* CoAl2 (space group P-3m1), (11-20) surface, 4.1 Å film: BLYP specific surface energy 1.05 J/m2
* alpha-gallium oxide, (0001)-oriented surface, film 9.1 angstroms in thickness: PBE+D3 (remark: doubtful: it includes the strain energy of another functional's geometry) specific surface energy 1.20 J/m2
* B1 indium nitride, (001)-oriented surface, film 4.7 angstroms in thickness: DFT (PBE) (remark: doubtful: it includes the strain energy of another functional's geometry) specific surface energy 0.66 J/m2
* rock-salt ScP (space group Fm-3m), (001) surface, 13.3 Å film: DFT (PBE) specific surface energy 0.75 J/m2
* GeSiCSn (space group P3m1), (112̄0)-oriented surface, film 7.4 angstroms in thickness: DFT (PBEsol) specific surface energy 0.92 J/m2
* ilmenite-type cadmium metastannate, (112̄0)-oriented surface, film 11.0 angstroms in thickness: revPBE (remark: doubtful: it includes the strain energy of another functional's geometry) specific surface energy 0.95 J/m2
* VCr2O6 (space group P42/mnm), (001) surface, 12.8 Å film: rSCAN (remark: doubtful: it includes the strain energy of another functional's geometry) specific surface energy 1.71 J/m2
* Na₂Au (space group I4/mcm), (101)-oriented surface, film 4.3 angstroms in thickness: DFT (LDA) specific surface energy 0.48 J/m2